Simulation summary

At the PBEsol level, a (0 1 0)-oriented surface of Al2 Ga1 In2 P5 [Cm, #8] (d_slab = 6.0 Å) shows an EA of 4.95 eV.
At the PBEsol level, a (11-20)-oriented surface of Cd1 S2 Zn1 [R3m, #160] (d_slab = 3.9 Å) shows an EA of 3.66 eV.
According to HSE06@PBE, a freestanding sheet of Ge1 P1 [C2/m, #12] (1-layer) has an EA of 3.61 eV.
According to PBEsol, the (11-20) surface of GaBP2 [P3m1] (5.2 Å film) has an EA of 5.30 eV.